DFT results

| Formula | Symmetry | Case | Functional | Remark | Result |
|---|---|---|---|---|---|
| cubic Ba3SrO4 (barium strontium oxide) | No. 221 | (210)-oriented surface | r2SCAN | - | surface energy 0.6 J/m² |
| NbRh3 (110) on top of AlGaN2 (100) [wurtzite (11-20)] | - | - | r2SCAN+rVV10 | - | shortest distance across 2.03 Å; interface dipole -0.571 eV |
| tetragonal ThMg2Si2 (thorium magnesium silicide) | No. 123 | partner: Mg(0001) | r2SCAN | - | work of adhesion to Mg(0001) by r2SCAN 1.54 J/m²; wetting ratio with Mg(0001) by r2SCAN 1.26 |
| strontium chloride (110)/zinc cyanamide (110) stack | - | - | r2SCAN+rVV10 with HSE06 band edges | - | valence offset (film less substrate) -1.23 eV; conduction offset (film less substrate) 0.499 eV |
| Pnma SrSnO3(001) on P21/c LaTaO4(100) | - | - | r2SCAN+rVV10 with HSE06 band edges | - | valence offset (film less substrate) -0.618 eV; conduction offset (film less substrate) -2.04 eV |
| rhombohedral NH4NaLi2Lu3Be2F17 | No. 146 | - | r2SCAN | - | density 4.87 g/cm³; energy above competing phases 72 meV/atom; cohesive energy 5.02 eV/atom |
| Ru5Si3 (110) on top of calcium iodide (0001) | - | - | r2SCAN+rVV10 | - | shortest distance across 2.70 Å; interface dipole 0.586 eV |
| Cu2Mg11S12 | P-3m1 | - | r2SCAN | - | volume 17 Å³ per atom |
| cubic Ti-V compound TiV | No. 221 | - | r2SCAN | - | volume 16 Å³ per atom |
| lithium iodide (100) on top of PtGeSe (010) | - | - | r2SCAN+rVV10 | - | work of separation 0.579 J/m²; shortest distance across 2.57 Å; interface dipole -0.934 eV |
| zinc telluride (100) on top of tin monoxide (001) | - | - | r2SCAN+rVV10 | - | work of separation 0.247 J/m²; shortest distance across 2.86 Å; interface dipole 0.948 eV |
| ruthenium dioxide (100) on top of monoclinic gallium oxide (100) | - | - | r2SCAN+rVV10 | this method failed a lab check: work of separation | work of separation 1.04 J/m² |